Simulation summary

compound	space group	functional	formation energy [eV per atom]
C₁₄H₁₁DyN₂O₁₁	P1̄	r2SCAN+rVV10	-0.82
Fe2RhPd5	Pbam	DFT (r2SCAN)	-0.13
CrTlGeS₃	P2₁/m	DFT (r2SCAN)	-0.67
PbMgIn2Br6	R3	r2SCAN+rVV10	-1.06
Li₃MoP₂O₈	C2/m	r2SCAN+U	-2.51
AuScSi	P2₁/m	DFT (r2SCAN)	-0.79
ErPrRb₂Te₄	P2/m	r2SCAN+rVV10	-1.64
Ta₃NpK₄O₁₂	Im3̄m	DFT (r2SCAN)	-2.91
Pr₅Si₄	P4₁2₁2	DFT (r2SCAN)	-0.75
AlOs₃Si₂	P4/mmm	DFT (r2SCAN)	-0.43
Ba3Sr2Ca3	Immm	DFT (r2SCAN)	0.01
Pd2Pt3Au	C2/m	DFT (r2SCAN)	-0.01
Y2BiAs	P63/mmc	r2SCAN+rVV10	-1.44
NpAg₆Cl₁₂	R3̄	r2SCAN+U	-0.97
VTiTe₄	C2/m	r2SCAN+rVV10	-0.64
AlFe₃Zr₂	R3̄m	DFT (r2SCAN)	-0.29
CrPaS4	C2/c	DFT (r2SCAN)	-1.42
AuPdYLa	Amm2	DFT (r2SCAN)	-0.89
Sn₂CaBa₂	C2/m	DFT (r2SCAN)	-0.76
AgLuO₂	P6₃/mmc	DFT (r2SCAN)	-2.47
TlCoSbF6	P3	r2SCAN+U	-2.27
Ni₅ZrSi	P4/mmm	DFT (r2SCAN)	-0.40
Ru₃YSi₇	R3̄c	DFT (r2SCAN)	-0.53
Ir₅V₄Nb	P4/mmm	DFT (r2SCAN)	-0.57
NpPd₂Rb₂Te₄	C2/m	r2SCAN+rVV10	-0.93
GdLiPo₂	R3̄m	r2SCAN+rVV10	-1.22
Sn₂Y₆SbTe₃	C2/m	r2SCAN+rVV10	-1.39
NpAgRbBr₆	P3̄1c	r2SCAN+U	-1.47
C₁₉H₁₈ClNO	P1̄	r2SCAN+rVV10	-0.11
MoIr2Ge3	Pmc21	DFT (r2SCAN)	-0.21
Fe₂CuLi₃O₆	C2/m	r2SCAN+U	-1.72
NpCa₃O₆	R3̄	r2SCAN+U	-3.32